{"formula": "Ga4P2AsSb", "sg": "Amm2", "case": "keeping the In4P2AsSb lattice", "xc": "PET-OMat-S (machine-learned potential)", "B_0 [GPa]": 17}